DFT results

MnGeO (Pmn2₁) | r2SCAN | electron occupation of the 3d subshell per manganese atom 5.3 | occupied Mn 3d band centre relative to E_F -3.14 eV | electron occupation of the 4s subshell per germanium atom 1.5 | occupied Ge 4s band centre relative to E_F -7.89 eV | electron occupation of the 4p subshell per germanium atom 2.4 | occupied Ge 4p band centre relative to E_F -3.48 eV
SnSiS₃ (P2₁/c), 119Sn Mössbauer spectrum | r2SCAN+rVV10 | Sn isomer shift relative to CaSnO₃ or SnO₂ 3.67 mm/s | ΔE_Q(Sn) 1.14 mm/s | principal component of the electric field gradient at the tin site -13.8 ×10²¹ V/m² | tin electric field gradient (EFG) asymmetry parameter 0.06
Sn(HF2)F3 (C2/c) | r2SCAN+rVV10 | avg. Bader charge (Sn) 2.83 e | avg. Bader charge (H) 0.75 e | avg. Bader charge (F) -0.72 e
V₅Mo₂Cr₂ (P1̄) | r2SCAN | electron occupation of the 3d subshell per vanadium atom 3.9 | occupied V 3d band centre relative to E_F -1.47 eV | electron occupation of the 4d subshell per molybdenum atom 5.4 | occupied Mo 4d band centre relative to E_F -2.46 eV | electron occupation of the 3d subshell per chromium atom 5.1 | occupied Cr 3d band centre relative to E_F -1.81 eV
Ni5Ir (C2/m) | r2SCAN | plasma frequency 5.07 eV | Fermi velocity v_F (rms) 3.18 ×10⁵ m/s | figure of merit ρ_0λ 8.16 ×10⁻¹⁶ Ω m² | minimum plasma energy ħω_p 4.71 eV | maximum plasma frequency 5.47 eV | resistivity–mean free path product along the best axis 7.05 ×10⁻¹⁶ Ω m²
K₃CuO₂ (P4₁2₁2) | r2SCAN | formation energy from the elements -1.2 eV/atom
PbAlIrO₆ (P3̄1c) | r2SCAN | formation energy from the elements -1.5 eV/atom
wolframite-type magnesium molybdate (P2/c) | r2SCAN (remark: elastically unstable) | elastic tensor component C11 226 GPa | elastic tensor component C12 95.9 GPa | elastic tensor component C13 102 GPa | elastic tensor component C22 208 GPa | elastic tensor component C23 89.3 GPa | elastic tensor component C33 282 GPa
Cu₄Zn₃ (Immm) | r2SCAN | incompressibility 138 GPa
Fe₆O₅F₇ (P1) | r2SCAN+U | saturation magnetisation μ_0M_s 0.058 T
NiSeO2 (Pm) | r2SCAN+U | formation energy from the elements -0.7 eV/atom
Nb₄Co₂N (Fd3̄m) | r2SCAN+SOC | μ₀M_spin 0.36 T
Y₄HfIn₅ (P4/mmm) | r2SCAN | normalized volume derivative of the magnetic moment, (V/M)(dM/dV) 1.22 | bulk modulus 66.5 GPa
Al₂C (P3̄m1) | r2SCAN | NN Al–C separation 2.06 Å
ZrTa₂B₄ (Immm) | r2SCAN | incompressibility 278 GPa
CuHfF₆ (Fm3̄m) | HSE06 | calculated smallest valence-to-conduction band separation at the same k-point 4.48 eV | calculated band-gap energy (incl. SOC) 4.30 eV